Task: estimate the DFT-PBEsol result for Pb substituting for In in ScInAlN3 (P3m1) (under -1.5% of biaxial strain in the (0001) plane, 1 in 4) (remark: doubtful: the moment doesn't fit the electron count, so bands are partly filled on this k-mesh).
Answer: net spin moment of the cell 0.621 μB and largest spin moment on one atom 0.131 μB

Q: What does DFT-PBEsol give for tungsten digermanide (WGe2) (I4/mmm, tetragonal)?
A: The volume is 15 Å³ per atom.

Task: estimate the DFT-PBE result for a sheet of CdZnCl4.
Answer: electron affinity 3.9 eV

Q: What does DFT-PBE give for Hf substituting for Ti in C54 TiSi2 (Fddd) (1 in 12)?
A: The substitution energy is 0.4 eV.

Q: What does PBE+D3(BJ) give for a two-dimensional structure of MoNbS4 (Cm, monoclinic) (layer count 1)?
A: The formation energy is -1.0 eV per atom.

Task: estimate the SevenNet-0+D3(BJ) (machine-learned potential) result for a neutral O monovacancy (next to 1 Ge) in melilite-type Ba2Ge2O7Zn (24-atom supercell, elemental reference states).
Answer: formation energy 3.7 eV

Q: What does PBE+D3(BJ) give for TiMoS4 (Cm)?
A: The volume is 17 Å³ per atom.

Task: estimate the DFT-PBE result for B3FeNi2 (C2/m, monoclinic).
Answer: volume 8 Å³ per atom